At the r2SCAN+rVV10 level, monoclinic Nb3BrCl7 (#8) shows a hole mass within layers of 2.7 m_e, a hole density of states mass of 1.8 m_e, an effective density of valence states at 300 K of 5.9e+19 per cm³, a distance to the next valence band of its spin of 1.13 eV and a distance to the valence top of the other spin of 0.97 eV. According to r2SCAN, trigonal AlLaTeO6 (#163) has an electrons per atom (filled shells, La 5d) of 1.0, a band centre from the valence band top (filled shells, La 5d) of -2.43 eV, an electrons per atom (filled shells, La 4f) of 0.2, a band centre from the valence band top (filled shells, La 4f) of -1.27 eV, an electrons per atom (filled shells, Al 3p) of 0.6 and a band centre from the valence band top (filled shells, Al 3p) of -3.22 eV. At the r2SCAN level, orthorhombic Zr4AuZn3 intermetallic (#25) shows a volume of 19.2 Å³ per atom. According to r2SCAN, orthorhombic calcium indium germanide Ca2In3Ge2 (#65) has a width of hyperbolic range of 0.00 eV and a mean interband ε2 from 800 to 2500 nm of 41. According to r2SCAN, monoclinic calcium copper silicide Ca2CuSi2 (#12) has a plasma frequency of 3.15 eV, a rms Fermi velocity of 5.00 ×10⁵ m/s, a resistivity times mean free path of 25.3 ×10⁻¹⁶ Ω m², a lowest plasma frequency of 2.13 eV, a highest plasma frequency of 3.89 eV and a resistivity times mean free path along best axis of 17.2 ×10⁻¹⁶ Ω m². At the r2SCAN level, tetragonal Zn8Al intermetallic (#139) shows an electrons per atom (filled shells, Zn 3d) of 10, a band centre from the Fermi level (filled shells, Zn 3d) of -7.86 eV, an electrons per atom (filled shells, Al 3p) of 3.1 and a band centre from the Fermi level (filled shells, Al 3p) of -4.36 eV. At the r2SCAN+U level, monoclinic cesium thallium plutonium chloride CsTl2PuCl6 (#14) shows a magnetisation of 0.16 T. According to r2SCAN+rVV10, monoclinic C12H21F2NO3S (#4) has a distance to the next valence band of 0.00 eV.